Calculated properties

Within PET-OMat-S (machine-learned potential), ZrIr (Cmcm) is found to have a ΔE_f of -0.82 eV atom⁻¹. GaAl₃N₄ (Cm) was studied in DFT (r2SCAN) (remark: without LO-TO splitting), where its ω_max(Γ) equals 736 cm⁻¹. Within DFT (r2SCAN), TlMgScI₂Br₄ (C2) is found to have a theoretical density of 4.384 g/cm3, a nearest-neighbor distance averaged over all atoms of 2.784 Å, a unit-cell edge length a of 7.206 Å, a lattice constant b of 12.04 Å, a lattice constant c of 7.412 Å and a cell angle beta (conventional cell) of 93.84 deg. TiWCN (Pmn2₁) was studied in PET-OMAD-S (machine-learned potential), where its lowest zone-centre optic mode frequency (negative when imaginary) equals 161.4 cm⁻¹. Within DFT-PBEsol, Ag₂HgSbTe₄ (I4̄2m) is found to have an atomic volume of 33.5 Å^3/atom. K3NaMo2O8 (P-3m1) was studied in DFT-PBEsol, where its ΔE_f equals -2.12 eV atom⁻¹. Within DFT (r2SCAN), YAu2Al (Fm-3m) is found to have a lowest zone-centre optic mode frequency (negative when imaginary) of 63.29 cm⁻¹. Within hybrid DFT (HSE06), Nb₆CN₅ (R32) is found to have a ΔE_f of -1.13 eV atom⁻¹. Within r2SCAN+SOC, KRb₃Sr₄Bi₂As₂ (Imm2) is found to have a harmonic mean of the directional hole effective masses of 1.559 m0 and an excess enthalpy over a mechanical mixture of I4mm KRb₃Sr₄Bi₄ and I4mm KRb₃Sr₄As₄ of 8.874 meV/atom. V₂MoFe (F4̄3m) was studied in DFT-PBEsol, where its net magnetization equals 0.05 μB per atom. Within r2SCAN+D3(BJ), NaHS (P2₁/m) is found to have a ΔE_f of -0.88 eV atom⁻¹. In experiments on NaHS (II, R-3m), the formation enthalpy is -236.4 kJ/mol. TiMg (P4/nmm) was studied in DFT (r2SCAN), where its ρ_0 × λ (∥ c) equals 48.07 10⁻¹⁶ Ω m².